DFT results

Compound; Space group; System; Theory; Energy of substitution [eV]
hexagonal B2 Gd1 Ru3; No. 191; substitutional N on the B site, 1 out of 12; HSE06; 1.20
tetragonal Ir1 Mg6 Zn1; No. 139; substitutional Cu on the Zn site, 1 out of 9; r2SCAN; -0.03